{"compound": "Mo5Si3", "space_group": "I4/mcm", "system": "W5Si3-type structure, in tension along [110], other stresses relaxed", "method": "DFT (r2SCAN)", "remark": "this method missed its lab check; in r2SCAN an instability sets in before the peak", "ideal strength in tension (first peak of the true stress vs. strain curve) [GPa]": 28.3, "ideal strength normalized by Young's modulus": 0.074}
{"compound": "PtSi", "space_group": "Pnma, orthorhombic", "system": "MnP-type structure, axes b < a < c, in tension along [010], other stresses relaxed", "method": "DFT (r2SCAN)", "remark": "this method missed its lab check; in r2SCAN the structure is unstable, or nearly so, even before it's strained; earlier instabilities weren't tested", "ideal strength in tension (first peak of the true stress vs. strain curve) [GPa]": 19.4}
{"compound": "S substituting for Cu at the Σ9 (221)[1-10] symmetric tilt grain boundary in fcc Cu", "system": "one S atom per 0.39 nm² of boundary, pulled along its normal at 0 K with the lateral lattice held, 80-site bicrystal 5.1 Å across at its narrowest with boundaries 12 Å apart", "method": "RPBE", "remark": "not checked against measurements; less sure, as a step didn't converge; a rearranged structure's, as it gave way in part first, so it may depend much on the loading steps; usually a few % past an instability", "ideal tensile strength (maximum normal stress) [GPa]": 9.2}
{"compound": "AlN", "space_group": "P6₃mc, hexagonal", "system": "ordered alloy formed by replacing 1 out of every 8 N atoms with Te, wurtzite structure, neutral Al8N7Te cell of symmetry P3m1, in tension along [0001], other stresses relaxed", "method": "HSE06 on r2SCAN geometries", "remark": "not checked against measurements; the structure may change to another form before the highest stress; earlier instabilities weren't tested", "tensile σ_ideal (estimated at r2SCAN ε_peak) [GPa]": 24.7}
{"compound": "VSi₂", "space_group": "P6₂22, hexagonal", "system": "C40 structure, in tension along [2-1-10], other stresses relaxed", "method": "DFT (PBEsol)", "remark": "the same calculation in r2SCAN missed its lab check", "ideal strength in tension (first peak of the true stress vs. strain curve) [GPa]": 31.5}
{"compound": "SnS2", "space_group": "P-3m1", "system": "1T polytype, in tension along [2-1-10], other stresses relaxed", "method": "rev-vdW-DF2", "remark": "the same calculation in r2SCAN+rVV10 missed its lab check; in r2SCAN+rVV10 an instability sets in before the peak", "ideal strength in tension (first peak of the true stress vs. strain curve) [GPa]": 10.7}
{"compound": "TiAl₃", "space_group": "I4/mmm, tetragonal", "system": "D022 structure, in tension along [110], other stresses relaxed", "method": "RPBE", "remark": "the same calculation in r2SCAN missed its lab check", "ideal strength in tension (first peak of the true stress vs. strain curve) [GPa]": 18.2}
{"compound": "ZnO", "space_group": "P6₃mc, hexagonal", "system": "wurtzite structure, under a constant hydrostatic pressure of 4 GPa, in tension along [0001], other stresses relaxed, stress and strain counted from the hydrostatic state", "method": "DFT (r2SCAN)", "remark": "not checked against measurements", "ideal strength in tension (first peak of the true stress vs. strain curve) [GPa]": 34.8, "engineering strain corresponding to the ideal tensile strength [%]": 20}
{"compound": "Ti₂AlN", "space_group": "P6₃/mmc, hexagonal", "system": "MAX-phase structure, in tension along [2-1-10], other stresses relaxed", "method": "DFT (PBEsol)", "remark": "the same calculation in r2SCAN missed its lab check; in r2SCAN an instability sets in before the peak", "ideal strength in tension (first peak of the true stress vs. strain curve) [GPa]": 34.9}
{"compound": "CdS", "space_group": "P6₃mc, hexagonal", "system": "wurtzite structure, in tension along [10-10], other stresses relaxed", "method": "HSE06 on r2SCAN geometries", "remark": "the same calculation in r2SCAN missed its lab check", "tensile σ_ideal (estimated at r2SCAN ε_peak) [GPa]": 10.5}
{"compound": "GaSb", "space_group": "F4̄3m, cubic", "system": "in tension along [100], other stresses relaxed", "method": "DFT (PBEsol)", "remark": "the same calculation in r2SCAN missed its lab check", "ideal strength in tension (first peak of the true stress vs. strain curve) [GPa]": 11.7}
{"compound": "NbN", "space_group": "Fm3̄m, cubic", "system": "under a constant hydrostatic tension of 2 GPa, in tension along [111], other stresses relaxed, stress and strain counted from the hydrostatic state", "method": "DFT (PBEsol)", "remark": "not checked against measurements; in r2SCAN the structure is unstable, or nearly so, even before it's strained; another distortion may set in much earlier; earlier instabilities weren't tested", "ideal strength in tension (first peak of the true stress vs. strain curve) [GPa]": 99.7, "engineering strain corresponding to the ideal tensile strength [%]": 52.5}
{"compound": "Rh₂Si", "space_group": "Pnma, orthorhombic", "system": "Co2Si-type structure, axes b < a < c, in tension along [001], other stresses relaxed", "method": "DFT (PBEsol)", "remark": "the same calculation in r2SCAN missed its lab check", "ideal strength in tension (first peak of the true stress vs. strain curve) [GPa]": 13.4}
{"compound": "Ge", "space_group": "Fd3̄m, cubic", "system": "ordered alloy formed by replacing 1 out of every 16 Ge atoms with O, neutral Ge15O cell of symmetry Imm2, in tension along [111], other stresses relaxed", "method": "RPBE", "remark": "not checked against measurements; the cell distorts with no load, and only one orientation of that was followed; earlier instabilities weren't tested", "ideal strength in tension (first peak of the true stress vs. strain curve) [GPa]": 8.30, "engineering strain corresponding to the ideal tensile strength [%]": 17.5, "solute-induced relative change in the host's ideal strength in tension [%]": -23.9}
{"compound": "GaN", "space_group": "F4̄3m, cubic", "system": "in tension along [111], other stresses relaxed", "method": "DFT (r2SCAN)", "remark": "this method missed its lab check", "ideal strength in tension (first peak of the true stress vs. strain curve) [GPa]": 34.6, "ideal strength normalized by Young's modulus": 0.092}
{"compound": "Ru", "space_group": "P6₃/mmc, hexagonal", "system": "ordered alloy formed by replacing 1 out of every 16 Ru atoms with Re, neutral Ru15Re cell of symmetry P-6m2, in tension along [0001], other stresses relaxed", "method": "DFT (r2SCAN)", "remark": "not checked against measurements; earlier instabilities weren't tested; the pure host has one before its peak", "ideal strength in tension (first peak of the true stress vs. strain curve) [GPa]": 45.2, "engineering strain corresponding to the ideal tensile strength [%]": 10.5}
{"compound": "MoSi₂", "space_group": "P6₂22, hexagonal", "system": "C40 structure, in tension along [0001], other stresses relaxed", "method": "DFT (PBEsol)", "remark": "the same calculation in r2SCAN missed its lab check; treated as a metal, though r2SCAN gives it a small gap; in r2SCAN an instability sets in before the peak", "ideal strength in tension (first peak of the true stress vs. strain curve) [GPa]": 37.9}
{"compound": "InN", "space_group": "P63mc", "system": "wurtzite structure, in tension along [2-1-10], other stresses relaxed", "method": "HSE06 on r2SCAN geometries", "remark": "the same calculation in r2SCAN missed its lab check", "tensile σ_ideal (estimated at r2SCAN ε_peak) [GPa]": 21.8}
{"compound": "PtCoO₂", "space_group": "R3̄m, rhombohedral", "system": "delafossite structure, in tension along [10-10], other stresses relaxed", "method": "DFT (PBEsol)", "remark": "the same calculation in r2SCAN missed its lab check", "ideal strength in tension (first peak of the true stress vs. strain curve) [GPa]": 32.4}
{"compound": "InP", "space_group": "F4̄3m, cubic", "system": "ordered alloy formed by replacing 1 out of every 8 P atoms with Bi, neutral In8P7Bi cell of symmetry F-43m, in tension along [111], other stresses relaxed", "method": "DFT (PBEsol)", "remark": "not checked against measurements; earlier instabilities weren't tested", "ideal strength in tension (first peak of the true stress vs. strain curve) [GPa]": 10.5, "engineering strain corresponding to the ideal tensile strength [%]": 16, "solute-induced relative change in the host's ideal strength in tension [%]": -16.4}
{"compound": "W", "space_group": "Im3̄m, cubic", "system": "ordered alloy formed by replacing 1 out of every 16 W atoms with P, neutral W15P cell of symmetry Pm-3m, in tension along [100], other stresses relaxed", "method": "DFT (r2SCAN)", "remark": "not checked against measurements; earlier instabilities weren't tested", "ideal strength in tension (first peak of the true stress vs. strain curve) [GPa]": 25.8, "engineering strain corresponding to the ideal tensile strength [%]": 13.9, "solute-induced relative change in the host's ideal strength in tension [%]": -20.1}
{"compound": "TaAl3", "space_group": "I4/mmm", "system": "D022 structure, under a constant hydrostatic pressure of 8 GPa, in tension along [100], other stresses relaxed, stress and strain counted from the hydrostatic state", "method": "RPBE", "remark": "not checked against measurements; in r2SCAN an instability sets in before the peak", "ideal strength in tension (first peak of the true stress vs. strain curve) [GPa]": 22.6, "engineering strain corresponding to the ideal tensile strength [%]": 13.3}
{"compound": "Sn", "space_group": "I4₁/amd, tetragonal", "system": "white-tin-type structure, in tension along [001], other stresses relaxed", "method": "DFT (PBEsol)", "remark": "the same calculation in r2SCAN missed its lab check; in r2SCAN an instability sets in before the peak", "ideal strength in tension (first peak of the true stress vs. strain curve) [GPa]": 5.06}